Calculated properties

a-InGaZnO4, O atom (bonded to 1 In and 2 Ga; 3.06 Å from the defect) at an O vacancy (charge 0; the missing O was bonded to 3 In and 1 Ga; nearest metals In at 1.8 Å, In at 2.0 Å, In at 2.2 Å, Ga at 2.4 Å and Ga at 3.3 Å) | r2SCAN (remark: such values missed their lab check; a learned potential made the glass) | quadrupole coupling C_Q of ¹⁷O 5.23 MHz | field-gradient asymmetry η 0.61